Q: What does r²SCAN+rVV10 give for Au2MgF8(110) surface in C2/m, #12 (top layer F, then AuF, from the bulk band edges)?
A: The ionization potential is 9.5 eV.

Q: What does HSE06 give for the (0001) surface of Na2(NH3)2B12H12 in P-3m1 (ending in 3 H over N and 3 H, from the bulk band edges)?
A: The ionization potential is 6.2 eV.

Task: estimate the r²SCAN+rVV10 result for anti-K2NiF4-type Ca4Sb2O(101) surface (top layer CaO, then Ca, from the bulk band edges).
Answer: ionization potential 2.6 eV

Task: estimate the HSE06 result for a (102) slab of berthierite (FeSb2S4) (top layer Sb, then S, from the bulk band edges).
Answer: ionization potential 5.6 eV

Q: What does HSE06 give for Ge3Si(001) surface in P-4m2, #115 (top layer Ge, then Si, from the bulk band edges)?
A: The ionization potential is 4.9 eV.

Q: What does r²SCAN+rVV10 give for GaZn2CuTe4(110) surface in I-42m, #121 (top layer Zn2Te2, then CuGaTe2, from the bulk band edges)?
A: The ionization potential is 5.0 eV.

Task: estimate the HSE06 result for the (01-1) surface of MnSeO4·5H2O in P-1 (ending in H (out of OH2) over H, O, OH (out of O2H), H, O (out of O2H), O, SeH2, OH (out of OH2) and H, from the bulk band edges).
Answer: ionization potential 6.4 eV

Experiment gives PbTiO3 (P4mm) an ionisation energy of 6.9 eV (valence band maximum relative to vacuum).
Task: estimate the r²SCAN result for the (001) surface of pre-perovskite PbTiO3 in I4/m (ending in half a plane of PbTiO3 over PbTiO3, from the bulk band edges).
Answer: ionization potential 6.0 eV